{"compound": "Mn3Fe2Ge3", "space_group": "P63/mcm, #193", "method": "MACE-MPA-0 (machine-learned potential)", "enthalpy of formation [eV atom⁻¹]": -0.10}